{"formula": "monoclinic Hf2Zr2SnS10", "sg": "C2/m, #12", "case": "2D form, N = 2 layers", "xc": "r2SCAN+D3(BJ)", "directionally averaged hole effective mass (harmonic mean) [m_e]": 0.433}
{"formula": "orthorhombic CaY2O4", "sg": "Cmcm, #63", "xc": "PBEsol", "remark": "doubtful", "directionally averaged hole effective mass (harmonic mean) [m_e]": 1.291}
{"formula": "monoclinic SnGe2Si3N8", "sg": "Cc, #9", "xc": "r²SCAN", "remark": "doubtful", "directionally averaged hole effective mass (harmonic mean) [m_e]": 1.385}
{"formula": "monoclinic hafnium diselenide", "sg": "C2/m, #12", "xc": "optB88-vdW", "directionally averaged hole effective mass (harmonic mean) [m_e]": 0.266}
{"formula": "rhombohedral YAgSSe", "sg": "R-3m, #166", "xc": "MS1", "directionally averaged hole effective mass (harmonic mean) [m_e]": 1.149}
{"formula": "K2LiBP2", "sg": "C2/m", "xc": "SOGGA", "directionally averaged hole effective mass (harmonic mean) [m_e]": 0.765}
{"formula": "monoclinic PbCdI4", "sg": "C2/m, #12", "case": "2D form, N = 2 layers", "xc": "r2SCAN+D3(BJ)", "directionally averaged hole effective mass (harmonic mean) [m_e]": 0.825}
{"formula": "LiLaAg2P2", "sg": "P-3m1", "xc": "r²SCAN", "directionally averaged hole effective mass (harmonic mean) [m_e]": 0.229}
{"formula": "tetragonal CuHg2AlS4", "sg": "I-4, #82", "xc": "SCAN", "directionally averaged hole effective mass (harmonic mean) [m_e]": 0.298}
{"formula": "tetragonal Al5P2Sb3", "sg": "I-4m2, #119", "xc": "r2SCAN+rVV10+SOC", "directionally averaged hole effective mass (harmonic mean) [m_e]": 0.234}
{"formula": "In2Sb4Te9", "sg": "Cm", "xc": "r2SCAN+D4", "remark": "doubtful: the gap is so narrow that the bands may be inverted", "directionally averaged hole effective mass (harmonic mean) [m_e]": 0.307}
{"formula": "monoclinic Hf3ZrPt4Ga2Bi2", "sg": "C2, #5", "xc": "HSE06", "directionally averaged hole effective mass (harmonic mean) [m_e]": 0.414, "energy relative to the composition-weighted average of Zr2Pt2GaBi and Hf2Pt2GaBi in their I-42d forms [meV/atom]": -0.385}
{"formula": "cubic Rb3BiS4", "sg": "I-43m, #217", "xc": "r²SCAN", "directionally averaged hole effective mass (harmonic mean) [m_e]": 2.185}
{"formula": "orthorhombic Ag3AuS2", "sg": "Ibam, #72", "xc": "MS1", "remark": "doubtful", "directionally averaged hole effective mass (harmonic mean) [m_e]": 0.643}
{"formula": "monoclinic Ag2Cr2SiS6", "sg": "C2/m, #12", "xc": "MS1", "remark": "not the ground state", "directionally averaged hole effective mass (harmonic mean) [m_e]": 1.041, "largest local spin magnetic moment μ_spin [Bohr magnetons]": 2.913}
{"formula": "rhombohedral LiAuH2", "sg": "R-3m, #166", "xc": "r2SCAN+D3(BJ)-ATM", "directionally averaged hole effective mass (harmonic mean) [m_e]": 0.115}
{"formula": "monoclinic Li3Al2GaO6", "sg": "Cm, #8", "xc": "MS-PBEl", "remark": "doubtful", "directionally averaged hole effective mass (harmonic mean) [m_e]": 1.558}
{"formula": "rhombohedral potassium niobate", "sg": "R3m, #160", "xc": "r²SCAN", "remark": "doubtful", "directionally averaged hole effective mass (harmonic mean) [m_e]": 1.688}
{"formula": "tetragonal Ba4SiGe3N8", "sg": "P-4, #81", "xc": "r²SCAN", "directionally averaged hole effective mass (harmonic mean) [m_e]": 1.432, "median optical excitation energy [eV]": 7.016, "energy relative to the composition-weighted average of BaSiN2 and BaGeN2 in their I-42d forms [meV/atom]": 10.64}
{"formula": "MgSn4ZnO6", "sg": "Cm", "case": "sheet, 2 layers", "xc": "HISS", "remark": "doubtful", "directionally averaged hole effective mass (harmonic mean) [m_e]": 1.391}
{"formula": "triclinic Se5S3", "sg": "P1, #1", "xc": "HSE06+D3(BJ)", "remark": "doubtful", "directionally averaged hole effective mass (harmonic mean) [m_e]": 0.342}
{"formula": "Cs2GeCl5Br", "sg": "I4mm", "xc": "MS1", "remark": "doubtful", "directionally averaged hole effective mass (harmonic mean) [m_e]": 1.903}
{"formula": "scheelite-type strontium molybdate", "xc": "HSE06", "directionally averaged hole effective mass (harmonic mean) [m_e]": 2.575}
{"formula": "RbNaSe", "sg": "P4/nmm", "xc": "MGGAC", "remark": "doubtful", "directionally averaged hole effective mass (harmonic mean) [m_e]": 1.414}
{"formula": "InAl2PSb2", "sg": "Imm2", "xc": "r2SCAN+D3(BJ)-ATM+SOC", "directionally averaged hole effective mass (harmonic mean) [m_e]": 0.184}
{"formula": "rhombohedral SnGe3Se3Te", "sg": "R3m, #160", "xc": "PBEsol", "remark": "doubtful: the gap is so narrow that the bands may be inverted", "directionally averaged hole effective mass (harmonic mean) [m_e]": 0.203}
{"formula": "tetragonal TlInF3", "sg": "I4/mmm, #139", "xc": "r²SCAN", "directionally averaged hole effective mass (harmonic mean) [m_e]": 2.710}
{"formula": "cubic KVCl6", "sg": "F-43m, #216", "xc": "SCAN+rVV10", "remark": "doubtful", "directionally averaged hole effective mass (harmonic mean) [m_e]": 1.959}
{"formula": "monoclinic WMo2S5Te", "sg": "Cm, #8", "case": "2D form, 1 layer thick", "xc": "rVV10", "remark": "doubtful", "directionally averaged hole effective mass (harmonic mean) [m_e]": 3.757}
{"formula": "monoclinic MgCu2SiTe3S", "sg": "Pc, #7", "xc": "PBEsol", "remark": "doubtful", "directionally averaged hole effective mass (harmonic mean) [m_e]": 0.384}
{"formula": "monoclinic In2Al5GaTe2Se2S4", "sg": "Cm, #8", "xc": "LDA", "remark": "doubtful: the gap is so narrow that the bands may be inverted", "directionally averaged hole effective mass (harmonic mean) [m_e]": 0.322}
{"formula": "monoclinic SnSSe", "sg": "C2/c, #15", "case": "2D form, N = 3 layers", "xc": "r2SCAN+rVV10", "directionally averaged hole effective mass (harmonic mean) [m_e]": 0.730}